formula & symmetry & method & formation energy [eV/atom] & expt. \\
\hline
SbBr3 & P212121 & r2SCAN+D3 & -0.67 & formation enthalpy = -260 kJ/mol, or -0.674 eV/atom (298 K) \\
kesterite Cu2ZnSiTe4 & - & r2SCAN+rVV10 & -0.21 & - \\